When a surface Hf atom (bonded to 6 O, and to I of the adsorbate; 1.8 Å below the adsorbate-free surface's top heavy atom; one of 2 alike) beside intact adsorbed SiI4 on hydroxylated m-HfO₂(1̄11) with terminal and bridging OH coverages of 2.3 and 2.3 nm⁻² (θ = 0.76 nm⁻²) is calculated with HSE06 ΔSCF on r2SCAN+rVV10 geometries (remark: its lab check passed, but had no case like this; partly dissociated, with a bond stretched by over 18%; its calibration, in a metal, may not carry over; at best metastable, as a reacted form is lower; less sure for a transition metal in a compound), the binding energy E_b of the hafnium 4f7/2 level with respect to the vacuum level of the surface without adsorbates (calibrated to one measured line) is 21.38 eV.
When a Hf atom (bonded to H and 8 C, and to 4 Ru of the surface) of intact adsorbed HfCp2Me2 on pristine Ru(0001) (θ = 0.99 nm⁻²) is calculated with RPBE ΔSCF on r2SCAN+rVV10 geometries (remark: its lab check passed, but had no case like this; partly dissociated, with a bond stretched by over 18%; its calibration, in a metal, may not carry over; less sure for a transition metal in a compound), the Hf 4f7/2 core-level binding energy relative to E_F (calibrated against one experimental peak) is 15.28 eV.